DFT results

Ni2CuAl3(010) in #65, film thickness 6.1 Å by DFT (PBE) -> work function φ 4.53 eV
BiSbTe3, neutral Te-on-Bi antisite in a sheet, 35-atom cell by DFT (PBE) -> work function φ 4.23 eV
rutile-type WO2(110), film thickness 14.0 Å by DFT (PBE) -> work function φ 5.14 eV; vs expt.: WO2 (P21/c): work function = 4.95 eV
WMoSi4(100) in #12, film thickness 3.9 Å by DFT (PBE) -> work function φ 4.55 eV
HfTiH4(11-20) in #166, film thickness 8.2 Å by DFT (PBE) -> work function φ 3.13 eV
β-AuSe in C2/m, (010) surface, 3.7 Å film by DFT (PBE) -> work function φ 3.66 eV
Nb3Br8 in #166, nanosheet, number of layers: 1 by DFT-LDA -> work function φ 4.64 eV
TaNbBi2(010) in #44, film thickness 5.8 Å by DFT-LDA -> work function φ 4.28 eV
Ta6C5Si, (100) surface slab, roughly 10 Å in thickness, a {110} face of the cubic parent, outermost tantalum substituted with niobium by DFT (r2SCAN) -> work function φ 3.62 eV
ZrNi4As2(001) in #136, film thickness 7.4 Å by DFT (PBEsol) -> work function φ 4.61 eV
Ta2Co(101) in #140, film thickness 7.6 Å by DFT (PBEsol) -> work function φ 4.38 eV
WSTe in #160, nanosheet, number of layers: 4 by PBE+D3(BJ) (remark: doubtful) -> work function φ 5.68 eV